When Ba2MnTiO5 (space group Ima2) is calculated with HSE06, on the structure from r2SCAN+U, the high-frequency dielectric constant is 4.80. When LuAgTe$_{2}$ (space group P3m1, #156) is calculated with r2SCANh, the high-frequency dielectric constant is 7.92, the lowest zone-centre optical mode frequency is 51 cm-1 and the highest Γ-point phonon frequency including LO–TO splitting is 174 cm-1. We ran HSE06, on the structure from r2SCAN on Cu$_{2}$MoO$_{5}$ (space group C2/m, #12) and found that its high-frequency dielectric constant is 4.05. We ran DFT-HSE06 on Sr2MgWO6 (space group I4/m) and found that its high-frequency dielectric constant is 3.85, its lowest zone-centre optical mode frequency is -9 cm-1 and its highest Γ-point phonon frequency including LO–TO splitting is 870 cm-1. We ran r2SCANh on Ga$_{2}$Al$_{4}$O$_{9}$ (space group C2/m, #12) and found that its high-frequency dielectric constant is 3.12, its lowest zone-centre optical mode frequency is 136 cm-1 and its highest Γ-point phonon frequency including LO–TO splitting is 904 cm-1. When Ba2AsCl (space group I41/amd) is calculated with HSEsol, the high-frequency dielectric constant is 5.92, the lowest zone-centre optical mode frequency is 54 cm-1 and the highest Γ-point phonon frequency including LO–TO splitting is 184 cm-1. When SrZrO$_{3}$ (space group Cmcm, #63) is calculated with DFT-HSE06, the high-frequency dielectric constant is 4.01, the lowest zone-centre optical mode frequency is -82 cm-1 and the highest Γ-point phonon frequency including LO–TO splitting is 810 cm-1. When Sm$_{6}$MgGe$_{2}$S$_{14}$ (space group P3, #143) is calculated with DFT-r2SCAN, the high-frequency dielectric constant is 6.65, the lowest zone-centre optical mode frequency is 52 cm-1, the highest Γ-point phonon frequency including LO–TO splitting is 447 cm-1 and the maximum eigenvalue of the total (electronic + ionic) static dielectric tensor is 19.4. When PoO$_{2}$ (space group Fm-3m, #225) is calculated with DFT-r2SCAN, the high-frequency dielectric constant is 7.45, the lowest zone-centre optical mode frequency is 77 cm-1 and the highest Γ-point phonon frequency including LO–TO splitting is 519 cm-1. When orthorhombic BaNb$_{2}$O$_{6}$ (space group C222$_{1}$, #20) is calculated with r2SCANh, the high-frequency dielectric constant is 4.60, the lowest zone-centre optical mode frequency is 43 cm-1 and the highest Γ-point phonon frequency including LO–TO splitting is 921 cm-1. We ran DFT-r2SCAN on Ba2GeAs2 (space group P21/c) and found that its high-frequency dielectric constant is 9.98, its lowest zone-centre optical mode frequency is 52 cm-1, its highest Γ-point phonon frequency including LO–TO splitting is 279 cm-1 and its maximum eigenvalue of the total (electronic + ionic) static dielectric tensor is 19.37. When CdPt3O6 (space group Cmmm) is calculated with DFT-HSE06, the high-frequency dielectric constant is 7.86, the lowest zone-centre optical mode frequency is 103 cm-1 and the highest Γ-point phonon frequency including LO–TO splitting is 740 cm-1. When Ba$_{3}$Lu$_{4}$O$_{9}$ (space group R3, #146) is calculated with DFT-HSE06, the high-frequency dielectric constant is 3.76, the lowest zone-centre optical mode frequency is 32 cm-1, the highest Γ-point phonon frequency including LO–TO splitting is 678 cm-1 and the mean wavenumber of the polar vibrational modes is 48 cm-1. We ran DFT-HSE06 on MgHfO3 (space group R-3) and found that its high-frequency dielectric constant is 3.56, its lowest zone-centre optical mode frequency is 131 cm-1 and its highest Γ-point phonon frequency including LO–TO splitting is 722 cm-1. We ran DFT-HSE06 on Li2SiO3 (space group Cmc21) and found that its high-frequency dielectric constant is 2.51, its lowest zone-centre optical mode frequency is 210 cm-1 and its highest Γ-point phonon frequency including LO–TO splitting is 1153 cm-1. When double perovskite Ba2MnWO6 (space group Fm-3m) is calculated with HSE06, on the structure from r2SCAN+U, the high-frequency dielectric constant is 4.37.